Calculated properties

Formula & Space group & System & Functional & Remark & Result \\
\hline
aqueous-phase [Cu(C₄H₁₃N₃)(H₂O)₂]2+ & - & square pyramidal, doublet, ligand bound by 3 amine N; ligand, in any protonation state: diethylenetriamine & ωB97M-V/SMD//B3LYP-D4 with 12 explicit outer waters & - & total intrinsic atomic orbital charge on the outer waters 0.31 e \\
zinc-blende GaP & - & B_{P} center, charge state -2, free-carrier scattering neglected & HSE06 (partly with r2SCAN force constants) + T-matrix and Boltzmann transport & the same calculation in r2SCAN missed its lab check on dopants that give free carriers; the defect's scattering is probably a little low & lattice thermal conductivity at 300 K (1e17 defects/cm³) 114 W/(m K); lattice thermal conductivity at 300 K (1e18 defects/cm³) 113 W/(m K); lattice thermal conductivity at 300 K (1e19 defects/cm³) 110 W/(m K); lattice thermal conductivity at 300 K (1e20 defects/cm³) 88.3 W/(m K); lattice thermal conductivity at 300 K (1e21 defects/cm³) 46.2 W/(m K) \\
wurtzite Al₀.₇₅Sc₀.₂₅N co-doped with Mg (2.08% of cation sites) and Zr (2.08% of cation sites) & - & relaxed lattice parameters and positions (zero stress), one Al₃₄Sc₁₂ZrMgN₄₈ SQS, no configurational averaging & HSE & the same calculation in r2SCAN+rVV10 missed its lab check & optical permittivity perpendicular to c 4.66; optical permittivity along c 4.86 \\
P-substituted Ru(101̄0) (one host atom replaced in the top layer) & - & - & BEEF-vdW on rescaled rev-vdW-DF2 geometries & the same calculation in rev-vdW-DF2 missed its lab check on pure metals & substitution energy (P taken from gaseous PH3 minus 3/2 H2, Ru returned to solid Ru) -2.11 eV; segregation energy (from the like site 4.6 Å deep, negative if this site is favored) -2.51 eV \\
amorphous InGaZnO4 of low density (5.53 g/cm³) & - & In atom (bonded to 6 O; to 5 O without the defect; 3.28 Å from the defect) at interstitial H (charge +1; as a hydroxyl; nearest metals Ga at 2.3 Å, In at 2.8 Å, In at 2.9 Å, In at 3.2 Å and In at 3.3 Å) & r²SCAN & such values missed their lab check, which had only other elements; a learned potential made the glass & quadrupole coupling C_Q of ¹¹⁵In 335 MHz; field-gradient asymmetry η 0.56 \\
the reaction SiH4* → SiH3* + H* on Rh(111) precovered with 7.0 Cl per nm² & - & 1.01 nm² cell & RPBE//rev-vdW-DF2 & an adsorbed state may be short-lived; it may split as it lands & activation barrier from the adsorbed reactant 0.05 eV \\
wurtzite InN & P6₃mc, No. 186 & vacancy on the N sublattice, net charge +3 e & r2SCAN + T-matrix & not checked against measurements; the defect's scattering is probably a little low; a weak resonance can come from the cell's size; a lower structure may have been missed; this charge state may not be the stable one & resonant phonon-scattering frequency 1.8 THz \\
the gas-phase addition OsO4 + NH3 → OsO2(NH2O)(OH) & - & - & transition-state theory with Eckart tunneling on PBE0-D3(BJ)//ωB97X-D3(BJ) & not checked against measurements; may be far slower at low pressure & log10 of the rate constant in cm³ molecule⁻¹ s⁻¹ (100 °C, high-pressure limit) -33.6; log10 of the rate constant in cm³ molecule⁻¹ s⁻¹ (200 °C, high-pressure limit) -29.2; log10 of the rate constant in cm³ molecule⁻¹ s⁻¹ (300 °C, high-pressure limit) -26.3; log10 of the rate constant in cm³ molecule⁻¹ s⁻¹ (400 °C, high-pressure limit) -24.2 \\
a-SiO₂ (4.1 OH/nm²) & - & RuO4 adsorbed on a full inhibitor layer of butyl(dimethylamino)dimethylsilane (bound by SiMe2(nBu)(NMe2) + H* → SiC6H15* + C2H7N; 2.1 per nm²), less one molecule per cell,, slab cell with a surface area of 1.45 nm² & r2SCAN+rVV10 & not checked against measurements; one patch of a glass that a learned potential made; the slab has a lower form & molecular adsorption energy (negative if bound) -0.55 eV \\
bare TiN(100) slab & - & MoOCl4 adsorbed on a full inhibitor layer of butanethiol (bound by BuSH → C4H9S* + ½ H2; 5.6 per nm²), 1.78 nm² supercell, gas pressure 10 Pa & transition-state theory on rev-vdW-DF2//r2SCAN+rVV10 & not checked against measurements; its electronic state is in doubt; the adsorbed precursor is ionized, so this holds only at about one per cell; the reference layer relaxed to a lower form; with estimated vibrations & log10 of the equilibrium fractional coverage by the intact molecule, ignoring reactions (400 °C) -6.3 \\
Si-terminated (112) slab of tetragonal MoSi₂ with Cu substituted at one Si site 4.4 Å below the surface & - & - & RPBE on rescaled rev-vdW-DF2 geometries & the same calculation in rev-vdW-DF2 missed its lab check on pure metals & substitution energy (Cu taken from solid Cu, Si returned to solid Si) 1.72 eV \\
amorphous In-Ga oxide (In:Ga = 1:1) & - & In atom (bonded to 6 O; 2.76 Å from the defect) at interstitial H (charge +1; as a hydroxyl; nearest metals Ga at 2.4 Å, In at 2.7 Å, In at 2.8 Å, Ga at 3.1 Å and Ga at 3.3 Å) & r²SCAN & such values missed their lab check, which had only other elements; a learned potential made the glass & quadrupole coupling C_Q of ¹¹⁵In -59 MHz; field-gradient asymmetry η 0.83 \\
Cu & Fm3̄m, No. 225 & pair of substitutional Cl and S atoms on the Cu sublattice, supercell with 108 lattice sites & r²SCAN & this method missed its lab check on indium's pairs in Cu and Ag; the two sharing one site, which wasn't tried, may be lower; the interaction reaches far, so further shells and periodic images may matter & binding energy (of the most stable configuration found, positive if they attract) 0.494 eV \\
SiZr₃ & P4₂/n, No. 86 & - & optB88-vdW//rev-vdW-DF2 & not checked against measurements & harmonic free energy of formation at 200 °C -0.530 eV/atom; harmonic free energy of formation at 300 °C -0.528 eV/atom; harmonic free energy of formation at 400 °C -0.525 eV/atom \\
isolated neutral S–Lu diatomic system & - & lowest electronic state found, head-on collision, vs. center-of-mass energy & scalar-relativistic CCSD(T) & not checked against measurements & distance of closest approach (at 1 eV) 1.724 Å; distance of closest approach (at 3 eV) 1.668 Å; distance of closest approach (at 10 eV) 1.531 Å; distance of closest approach (at 30 eV) 1.315 Å; distance of closest approach (at 300 eV) 0.807 Å; distance of closest approach (at 1000 eV) 0.574 Å \\
c-Si & - & (Hᵢ–Hᵢ) defect complex, charge 0, nearly D2d symmetry & r²SCAN & - & bond length H-H (at the defect, 64-site cell, one k-point) 0.767 Å; net spin moment 0 μB \\
fluorine-passivated wurtzite ZnO(101̄0) with 11.9 fluorine atoms per nm² & - & ligand transfer F* + Al(C2H5)3 → C2H5* + AlF(C2H5)2, which hands C2H5 to a top Zn atom (originally bonded to 4 F and 1 O), A = 1.34 nm² per surface cell & r2SCAN+rVV10 & not checked against measurements; a structure isn't fully relaxed; its electronic state is in doubt; the surface is metastable, as it has a lower form & adsorption energy before reaction (negative if bound) -1.41 eV \\
clean molybdenum (110) surface & - & reaction SiH2(NEt2)2 → SiH(NEt2)2* + H* (SiH2(NEt2)2 = bis(diethylamino)silane) at a full inhibitor layer of (dimethylamino)trimethylsilane (bound by SiMe3(NMe2) → SiC5H14N* + ½ H2; 2.0 per nm²), 1.54 nm² supercell, gas pressure 10 Pa & transition-state theory on rev-vdW-DF2//r2SCAN+rVV10 & not checked against measurements; from a constrained structure, not a true saddle; the inhibitors move aside, over an unknown barrier; the top may be a constrained point on the way into the layer; with estimated vibrations & Arrhenius activation energy of the reaction from the adsorbed state (250 °C) 0.77 eV; log10 of the rate constant of the reaction from the adsorbed state in s⁻¹ (250 °C) 4.6; log10 of the reverse rate constant in s⁻¹ (250 °C) -2.6; log10 of the reaction probability per collision (250 °C) -10.4 \\
NiSi & Pnma, No. 62 & O atoms dispersed at random in the lattice interstices, defect-to-lattice-site ratio 6.2:100 & r2SCAN on PBEsol geometries & a cell changed shape, which a film might not allow; not fully relaxed & density of states at the Fermi level 0.29 states/(eV atom) \\
a-InZnO (In:Zn = 2:1) & - & In atom (bonded to 5 O; to 6 O without the defect; 2.63 Å from the defect) at an O vacancy (charge +2; the missing O was bonded to 3 In; nearest metals In at 2.1 Å, In at 2.6 Å, In at 3.4 Å, In at 3.5 Å and In at 3.5 Å) & r²SCAN & not checked against measurements; a learned potential made the glass; without the cell's charged background, about 0.2 eV higher per unit of positive charge; with the core hole its sign may differ & initial-state In 1s binding-energy shift (relative to its element's mean in the defect-free film) 0.19 eV; initial-state In 1s binding-energy shift (relative to the same atom without the defect) 0.59 eV \\
Si-Si bond cleavage by aqueous OH⁻ at SiH₂-SiH₂ in the SiH₂(SiH₂)₅ ring cluster model of amorphous silicon & - & plus 3 explicit H2O, etchant conc. 1 M, proceeding associatively & LC-ωPBE-D3(BJ)/SMD//B3LYP-D4 & this method missed its lab check; the change with temperature is unreliable & log10 of the Eyring rate per bond in s⁻¹ (80 °C, 1 mol/L of etchant) 1.3 \\
180° domain wall on the (010) plane of Pca2_1 ZrO₂ & - & with the tetragonal pattern reversed and the polar layers shifted by half a cell, at +2% biaxial strain across the polar axis & r2SCAN+rVV10 & - & mean bond length of Zr (inside a domain) 2.181 Å; mean bond length of Zr (at the wall) 2.182 Å; mean bond length of Zr (at the moving wall's transition state) 2.182 Å \\
Yb-substituted wurtzite GaN (8.33% cation-site substitution) & - & relaxed lattice parameters and positions (zero stress), one Ga₄₄Yb₄N₄₈ SQS, no configurational averaging & r2SCAN+rVV10 & - & effective coordination number of Ga 4.0; mean bond length of Ga 1.951 Å; effective coordination number of Yb 4.0; mean bond length of Yb 2.161 Å; effective coordination number of N 3.9; mean bond length of N 1.959 Å \\
a-HfO₂ (6.7 OH/nm²) & - & reaction O-H* + Ru(tmm)(CO)3 → O-Ru(CO)3(tmm·H)* (Ru(tmm)(CO)3 = tricarbonyl(trimethylenemethane)ruthenium) at a full inhibitor layer of butylphosphonic acid (bound by BuPO3H2 + OH* → PC4H10O3* + H2O; 3.3 per nm²), less one molecule per cell,, slab cell with a surface area of 1.19 nm² & HSE06-D3(BJ)//r2SCAN+rVV10 & not checked against measurements; from a constrained structure, not a true saddle; one patch of a glass that a learned potential made; the true top may be higher & transition-state energy (relative to the separated reactants) 0.34 eV; activation barrier (from the adsorbed state) 1.19 eV; shift of the transition-state energy by the inhibitor (inhibited less uninhibited surface, each at its best site) -0.05 eV \\